Computed values

| Compound | Symmetry | Case | Method | Remark | Result |
|---|---|---|---|---|---|
| aminated monoclinic HfO$_2$(001) (bridging NH$_2$: 3.8 nm⁻², bridging OH: 3.8 nm⁻²) | - | surface O atom (bonded to 2 Hf, and to B of the adsorbate; 0.3 Å below the adsorbate-free surface's top heavy atom) beside intact adsorbed BF3, coverage 0.95 per nm² | r²SCAN on r²SCAN+rVV10 geometries | the surface is metastable, as it has a lower form | ground-state partial charge on O from Bader analysis -1.43 e; q$_{Bader}$(O) with the core hole (hole charge included) -0.85 e |
| OH-terminated α-cristobalite SiO$_2$(101) bearing 4.9 single Si–OH groups per square nanometer | - | surface O atom (bonded to Si, and to Ni of the adsorbate; 0.2 Å below the adsorbate-free surface's top heavy atom) beside the adsorbed product of the step O-Ni(acac)* + N2H4 → O-Ni(NHNH2)* + Hacac (earlier: Ni(acac)2 binds at O-H and loses acac as Hacac), coverage 0.61 per nm² | r²SCAN on r²SCAN+rVV10 geometries | the product may have lower forms | ground-state partial charge on O from Bader analysis -1.45 e; q$_{Bader}$(O) with the core hole (hole charge included) -0.83 e |
| β-gallium(III) oxide | - | Zn–S complex (Zn$_\text{Ga}$–S$_\text{O}$), charge +3, on the Ga site with 6 O at 1.94 to 2.08 Å and the O site with 4 Ga at 1.87 to 2.07 Å, atom: O with 1 S at 1.59 Å and 1 Ga at 1.93 Å, 1.6 Å from the defect | r²SCAN | - | ground-state q$_{Bader}$(O) -1.28 e; change in O Bader charge relative to the perfect crystal 0.02 e |
| monoclinic zirconium dioxide | P2$_1$/c | Sr–Al complex (Sr$_\text{Zr}$–Al$_\text{Zr}$), charge -3, atom: O with 1 Al at 1.81 Å, 1 Zr at 2.02 Å and 1 Sr at 2.39 Å, 1.8 Å from the defect | r²SCAN | - | ground-state q$_{Bader}$(O) -1.44 e; change in O Bader charge relative to the perfect crystal -0.14 e |